Simulation summary

At the r2SCAN level, O vacancy near the amorphous Al2O3/amorphous InGaZn4O7 interface (1.4 Å into the amorphous InGaZn4O7 from interface 2, at a site bonded to 2 In + 2 Zn) (remark: one site in one model; a metastable level in HSE06; the glass itself may hold the carrier; the same calculation in HSE06 missed its lab check) shows a defect level (+1/0) above E_V of a-InGaZn4O7 of 1.06 eV.